compound & symmetry & system & method & transition level ε(+/-) measured from the VBM [eV] & transition level ε(+/-) measured down from the CBM [eV] \\
\hline
Ga1 Sc3 Te6 & Cmc21 & hydrogen in an interstitial position & r2SCAN+rVV10 with HSE06 band edges & 0.23 & 0.83 \\